Simulation summary

crystal & symmetry & system & functional & remark & electron work function [eV] \\
\hline
CaMgAuIn & - & thin (110)-oriented layer, about 12 Å thick (on the ordered crystal's own axes) & DFT (PBEsol) & - & 3.89 \\
Zr4CoPd(110) & P4/mcc & 9.1 Å film & HSE06 hybrid DFT & - & 3.23 \\
Ti3TaNb & - & thin (110)-oriented layer, about 10 Å thick (on the ordered crystal's own axes), with Hf for the outermost Nb & HSE06 hybrid DFT & - & 3.41 \\
MnAl5(10-10) & P6322 & 12.4 Å film & r2SCAN meta-GGA & doubtful & 4.13 \\